DFT results

We ran r²SCAN on tetragonal W2NiPt [#139] and found that its density of states within about 0.4 eV of the Fermi level is 0.779 states/eV per atom and its energy relative to the Pmmm order is 14.81 meV/atom. We ran HSE on hexagonal Rh2B3 [#194] and found that its computed band gap is 0.00 eV. We ran GGA-PBEsol on PbAs2O6 [P-31m] (at 7.5 GPa) and found that its hole mass (harmonic mean over directions) is 0.606 m_e. When triclinic CF5NS2 [#2] is calculated with HSE06+D3, the computed band gap is 4.77 eV. We ran AM05 on CaO2 [I4/mmm] and found that its volume is 12.3 Å³/atom. We ran PET-OMat-S (machine-learned potential) on rhombohedral Mo5Ga2C3 [#166] and found that its bulk modulus is 192 GPa. When hexagonal PdPtFe6 [#187] is calculated with HSEsol, the density of states within about 0.2 eV of the Fermi level is 0.498 states/eV per atom, the spin polarisation near the Fermi level is -65.60 % and the largest spin moment on one atom is 3.287 μB. We ran BEEF-vdW on orthorhombic Sn3V3C4Ge2 [#25] and found that its density of states within about 0.4 eV of the Fermi level is 0.702 states/eV per atom.